Computed values

HSE06 on r²SCAN+rVV10 geometries gives nitrogen-substituted Hf0.5Zr0.5O2 in the antipolar orthorhombic Pbca structure (3.12% of anion sites substituted, compensating vacancies on 1.56% of oxygen sites) (εxx = εyy = 0% referred to the polar phase's (111) plane, this phase's own lowest-energy orientation, one SQS realization, Hf16Zr16O61N2) (remark: not checked against measurements) a calculated band gap (counting any defect levels) of 4.64 eV.
PBEsol ΔSCF on r²SCAN+rVV10 geometries predicts that a surface O atom (bonded to Zr, and to Zr of the adsorbate; 0.3 Å above the adsorbate-free surface's top heavy atom) beside the adsorbed product of the step O-H* + (O)2Zr(C5H5)(NMe2)* → (O)3Zr(C5H5)* + HNMe2 (earlier: ZrCp(NMe2)3 binds at O-H and loses NMe2 as HNMe2, then the grafted group loses NMe2 as HNMe2 to another O-H) on OH-terminated m-ZrO2(-111) (4.5 bridging OH nm⁻²) (coverage = 0.75/nm2) (remark: its lab check passed, but had no case like this; the product may have lower forms) has a core-level O 1s binding energy (from the vacuum level of the adsorbate-free surface, calibrated to one measured line) of 534.38 eV and a core-level O 1s binding-energy shift (relative to the substrate's own line) of -0.45 eV.
optB88-vdW//rev-vdW-DF2 predicts that HCOO adsorbed on Ir(111) precovered with 1.9 acac per nm² (1.61 nm² cell, acac: acetylacetonate) (remark: the same calculation in rev-vdW-DF2 missed its lab check on clean surfaces) has a formation energy (against H2O(g), CH4(g) and H2(g)) of 0.87 eV.
DFT-r2SCAN predicts that an extra B atom in amorphous Ti37Al27C36 (in one cell, at the most stable site, with nearby atoms C 1.63, Ti 2.32, Ti 2.35, Ti 2.36, Ti 2.38, Ti 2.43, Ti 2.48 Å away) (remark: a most stable site has a host atom moved to another place, and a lower one may have been missed; a learned potential made the glass) has a Bader charge of B of -0.89 e, a rough partial volume of B of 5.4 Å³ and a largest displacement of a host atom (one of C) of 3.28 Å.
r²SCAN molecular dynamics predicts that the P primary knock-on atom (PKA) in indium monophosphide (InP) (space group #216) (struck atom bonded to 4 In, 14.3 eV transferred, single event, 144 atoms per cell, 0 K, initial momentum along [-0.2 -1 -0.57], 29° off the direction to a bonded atom, In lying 2.2 Å downrange at a lateral offset of 1.2 Å) has a distance of the struck atom from its site (at 3.59 fs) of 0.34 Å, a distance of the struck atom from its site (at 6.06 fs) of 0.56 Å, a distance of the struck atom from its site (at 8.69 fs) of 0.78 Å, a distance of the struck atom from its site (at 11.67 fs) of 0.99 Å, a distance of the struck atom from its site (at 17.19 fs) of 1.28 Å and a distance of the struck atom from its site (at 26.14 fs) of 1.65 Å.
B3LYP-D4/C-PCM predicts that the SiO2 model cluster SiF3-OSi(OH)3 at the second intermediate of its silicon–oxygen bond cleavage by H3PO4 in aqueous medium (1 further explicit water, etchant at 1 mol/L, associative path; at this point: adduct) has a Si-O distance (bond to the leaving group) of 1.708 Å.
HSE06 on r²SCAN geometries gives a Ga atom (bonded to 4 O at 1.78 to 1.87 Å) in amorphous In-Ga-Zn-O (In:Ga:Zn = 2:3:1) (undefected host, quenched structure no. 4) (remark: such values missed their lab check; a learned potential made the glass) a quadrupole coupling C_Q of ⁷¹Ga of -16.3 MHz.
DD-r²SCAN predicts that the (Ge(Si)–N(O)) defect complex in α-quartz silicon(IV) oxide (space group #154) (lowest-energy configuration for each charge state) (remark: the supercell may bias an open shell's anisotropy; not checked against measurements) has a slope of the formation energy with tensile biaxial strain in the (001) plane (charge +1, Fermi level at the valence band top) of -7 meV/%, a slope of the formation energy with tensile strain under uniaxial stress along [100] (charge +1, Fermi level at the valence band top, minimum over orientations) of -22 meV/% and a slope of the formation energy with tensile strain under uniaxial stress along [100] (charge +1, Fermi level at the valence band top, maximum over orientations) of 8 meV/%.
DD-PBE0 on HSE06 geometries gives Ga on Al's site next to Li on Al's site in wurtzite AlN (space group P63mc) (charge +1, spin 3/2, about Cs symmetry, nucleus: Ga with 4 N at 1.92 to 1.96 Å, part of the defect, 3.8 Å from the atom with the most spin) a quadrupole coupling eQVzz/h of ⁶⁹Ga of 19.2 MHz and a net spin on the atom (in its Voronoi cell) of -0.001 electrons.
HSE06 on r²SCAN geometries gives an O atom (bonded to 2 In and 2 Zn; 3.62 Å from the defect) at an O vacancy (charge +2; the missing O was bonded to 2 In and 2 Zn; nearest metals Zn at 2.1 Å, In at 2.2 Å, In at 2.6 Å, Zn at 2.8 Å and Zn at 3.1 Å) in amorphous In-Ga-Zn-O (In:Ga:Zn = 5:1:6) (remark: such values missed their lab check; a learned potential made the glass) a quadrupole coupling C_Q of ¹⁷O of 2.11 MHz.
RPBE//r²SCAN+rVV10 predicts that initially bare diamond(100), with symmetric dimers (2×1), after adsorbing 7.9 HF per nm² (surface area of 1.01 nm² per cell) (remark: r2SCAN+rVV10 missed its lab check on level shifts; r2SCAN+rVV10's magnetism here may be an artefact) has a shift of the vacuum level from the unmodified surface (against the potential deep in the slab) of -0.35 eV.
CCSD(T)//ωB97X-D3(BJ) predicts that the gas-phase dissociative ionization e⁻ + MoCl4(OMe) → MoCl4⁺ + OCH3 + 2 e⁻ (remark: not checked against measurements; some of this molecule's thresholds have a large triples correction) has a thermochemical threshold energy at 0 K of 11.21 eV.